monoclinic BeAs2 [C2/c] by r2SCAN => shear modulus 58.6 GPa, Young's modulus 140 GPa
trigonal LiCa2Ni3H9 [P-3m1] by PBEsol => shear modulus 61 GPa, Young's modulus 152 GPa
monoclinic Cu2Ti2O5 [C2/m] by r²SCAN+U => shear modulus 48 GPa, Young's modulus 125 GPa
monoclinic Fr2Si4O9 [C2/m] by r2SCAN => shear modulus 20 GPa, Young's modulus 48 GPa